1. amorphous SiO2 slab bearing 4.1 OH per square nanometer of surface, band of the O-H stretch of weakly hydrogen-bonded OH bonded to Si (mixed with the O-H stretch of hydrogen-bonded OH bonded to Si; one mode per cell) at the reacting site before the step O-H* + O-Si(nPr)Cl2* → (O)2Si(nPr)Cl* + HCl (earlier: Si(nPr)Cl3 binds at O-H and loses Cl as HCl), 1.5 nm² supercell: r2SCAN+rVV10 (remark: one small patch, and a learned potential made the glass) ⟨d⟩ of the stretching bonds 0.965 Å, Cartesian force constant of the bonded pair projected onto the bond axis 47.3 eV/Å², H-bond length d(H···Cl) 2.32 Å
2. bare Ru(0001), band of the antisymmetric C-H stretch of CH3 bonded to C (6 modes per cell) at the reacting site after the step SiH3(NiPr2) → SiH3* + NiPr2*, 1.0 nm² cell: PBEsol (remark: the product may have lower forms) ⟨d⟩ of the stretching bonds 1.103 Å
3. amorphous InGaZnO4 slab bearing 6.9 OH per square nanometer of surface, band of the antisymmetric C-H stretch of CH3 bonded to C (6 modes per cell) at the reacting site after the step O-H* + Si(OEt)4 → O-Si(OEt)3* + EtOH, 1.2 nm² supercell: rev-vdW-DF2 (remark: one small patch, and a learned potential made the glass; the product may have lower forms) ⟨d⟩ of the stretching bonds 1.103 Å
4. hydroxylated (0001) surface of α-Al2O3 at a bridging OH coverage of 15.3 nm⁻², band of the Al-O stretch of OH bonded to two Al (one mode per cell) at the reacting site after the step O-H* + SiMe3Cl → O-SiMe3* + HCl, 1.4 nm² supercell: r2SCAN+rVV10 (remark: the product may have lower forms) ⟨d⟩ of the stretching bonds 1.805 Å, Cartesian force constant of the bonded pair projected onto the bond axis 11.2 eV/Å²
5. pristine Ir(111), band of the C-H stretch of CH3 bonded to N (mixed with the antisymmetric C-H stretch of CH3 bonded to N; the higher in wavenumber of 2 such; 3 modes per cell) at the reacting site after the step Ti(NMe2)4 → Ti(NMe2)3* + NMe2*, 1.0 nm² supercell: rev-vdW-DF2 (remark: the product may have lower forms) ⟨d⟩ of the stretching bonds 1.108 Å
6. β-phase Si3N4 (0001) surface with areal densities of 6.0 NH2/nm² and 6.0 NH/nm², band of the antisymmetric N-H stretch of hydrogen-bonded NH2 bonded to Si (one mode per cell) at the reacting site after the step N-H* + RuCp2 → N-Ru(C5H5)* + CpH, 1.5 nm² supercell: PBEsol (remark: the product may have lower forms) ⟨d⟩ of the stretching bonds 1.025 Å
7. H-saturated Ge(100)-2×1 (two H per dimer, one on each Ge), band of the Ge-N stretch of N bonded to two C and Ge (mixed with the motion of the slab's own bonds; the lower in wavenumber of 2 such; one mode per cell) at the reacting site after the step Ge-H* + Hf(NEtMe)4 → Ge-NEtMe* + HfH(NEtMe)3, 1.3 nm² supercell: rev-vdW-DF2 (remark: the product may have lower forms) ⟨d⟩ of the stretching bonds 1.871 Å
8. Si0.5Ge0.5(100)-(2×1) with the single dangling bond of every dimer atom passivated by H, band of the symmetric C-H stretch of CH3 bonded to C (3 modes per cell) at the reacting site after the step Si-H* + Hf(NEtMe)4 → Si-Hf(NEtMe)3* + HNEtMe, 1.2 nm² supercell: PBEsol (remark: one random arrangement of the alloy; the product may have lower forms) ⟨d⟩ of the stretching bonds 1.103 Å
9. ZrO2(001) (monoclinic, hydroxylated, 7.5 bridging OH/nm²), band of the symmetric Si-C stretch of CH3 bonded to Si (one mode per cell) at the reacting site after the step O-H* + SiMe3(NMe2) → O-SiMe3* + HNMe2, 1.1 nm² supercell: rev-vdW-DF2 (remark: the product may have lower forms) ⟨d⟩ of the stretching bonds 1.880 Å
10. Si(100)-(2×1), with one NH2 and one H on each dimer, and every NH2 on the same side of the row, band of the Hf-N stretch of N bonded to two C and Hf (mixed with the motion of the slab's own bonds; the lower in wavenumber of 2 such; one mode per cell) at the reacting site after the step N-H* + Hf(NEtMe)4 → N-Hf(NEtMe)3* + HNEtMe, 1.2 nm² cell: r2SCAN+rVV10 (remark: the product may have lower forms) ⟨d⟩ of the stretching bonds 2.069 Å, Cartesian force constant of the bonded pair projected onto the bond axis 14.5 eV/Å²
11. pristine W(110), band of the Ru-C stretch of C bonded to O, Ru and two W (the lower in wavenumber of 2 such; one mode per cell) at the reacting site after the step Ru(dmbd)(CO)3 → Ru(dmbd)(CO)2* + CO* (dmbd = 2,3-dimethylbutadiene), 1.1 nm² supercell: rev-vdW-DF2 (remark: the product may have lower forms) ⟨d⟩ of the stretching bonds 1.955 Å
12. amorphous HfO2 slab bearing 6.7 OH per square nanometer of surface, band of the Hf-O stretch of O bonded to Hf and Mo (mixed with the Mo-O stretch of OH bonded to Hf and Mo; Hf-O stretch of OH bonded to Hf and Mo; the higher in wavenumber of 2 such; one mode per cell) at the reacting site after the step O-H* + MoO2Cl2 → O-MoO2Cl* + HCl, 1.2 nm² supercell: rev-vdW-DF2 (remark: one small patch, and a learned potential made the glass; the product may have lower forms) ⟨d⟩ of the stretching bonds 2.157 Å
13. pristine Mo(110), band of the symmetric C-H stretch of CH3 bonded to C (2 modes per cell) at the reacting site after the step SiH3(NiPr2) → SiH3* + NiPr2*, 1.1 nm² supercell: r2SCAN+rVV10 (remark: the product may have lower forms) ⟨d⟩ of the stretching bonds 1.093 Å, Cartesian force constant of the bonded pair projected onto the bond axis 29.8 eV/Å²